Computed values

- CsScMo2O8 (P-3m1): DFT-r2SCAN electron self-trapping energy 0.51 eV, electron polaron level depth (E_CBM − ε_pol) 1.54 eV, depth of the small electron polaron state localised on molybdenum 1.54 eV
- Na3CaTaO5 (P-1): DFT-r2SCAN electron self-trapping energy 1.00 eV, electron polaron level depth (E_CBM − ε_pol) 2.25 eV, depth of the small electron polaron state localised on tantalum 2.25 eV
- Rb2LiVO4 (rubidium lithium vanadium oxide) (Cmc21): DFT-r2SCAN electron self-trapping energy 0.89 eV, electron polaron level depth (E_CBM − ε_pol) 2.00 eV, depth of the small electron polaron state localised on vanadium 2.00 eV
- CsVB2O6 (Pmn21): DFT-r2SCAN electron self-trapping energy 0.83 eV, electron polaron level depth (E_CBM − ε_pol) 1.68 eV
- TlBiO2 (thallium bismuth oxide) (C2/c): r2SCAN+rVV10 (remark: no self-trapped carrier was found) electron self-trapping energy 0.00 eV
- potassium dihydrogen vanadate (Fdd2): DFT-r2SCAN electron self-trapping energy 1.39 eV, electron polaron level depth (E_CBM − ε_pol) 3.48 eV, depth of the small electron polaron state localised on vanadium 3.48 eV
- Cs2NbVO6 (cesium niobium vanadium oxide) (P21): DFT-r2SCAN electron self-trapping energy 0.75 eV, electron polaron level depth (E_CBM − ε_pol) 2.01 eV
- LiVO2(OH)2 (Fdd2): DFT-r2SCAN electron self-trapping energy 1.49 eV, electron polaron level depth (E_CBM − ε_pol) 3.10 eV, depth of the small electron polaron state localised on vanadium 3.10 eV
- cubic sodium molybdate: DFT-r2SCAN electron self-trapping energy 0.94 eV, electron polaron level depth (E_CBM − ε_pol) 2.07 eV, depth of the small electron polaron state localised on molybdenum 2.07 eV
- dipotassium tungstate (C2/m): DFT-r2SCAN electron self-trapping energy 0.99 eV, electron polaron level depth (E_CBM − ε_pol) 2.56 eV, depth of the small electron polaron state localised on tungsten 2.56 eV
- βII-lithium orthovanadate: DFT-r2SCAN electron self-trapping energy 0.94 eV, electron polaron level depth (E_CBM − ε_pol) 1.98 eV, depth of the small electron polaron state localised on vanadium 1.98 eV
- potassium hexafluoroantimonate(V) (R-3): DFT-r2SCAN electron self-trapping energy 1.33 eV, electron polaron level depth (E_CBM − ε_pol) 3.40 eV, electron polaron hopping barrier 0.68 eV